pristine W(110), reaction Mo(PhEt)2 → C16H19Mo* + H* (by C-H scission; Mo(PhEt)2 = bis(ethylbenzene)molybdenum) at a full inhibitor layer of pyridine (bound by pyridine → C5H4N* + ½ H2; 4.7 per nm²), 1.48 nm² of surface per supercell by optB88-vdW//r²SCAN+rVV10 (remark: not checked against measurements; a structure isn't fully relaxed; the inhibitors move aside, over an unknown barrier) => transition-state level, with the zero of energy at the separated reactants 1.26 eV, shift of the transition-state energy by the inhibitor, inhibited less uninhibited surface, each at its best site 4.15 eV, energy of the adsorbed products relative to the separated reactants 0.83 eV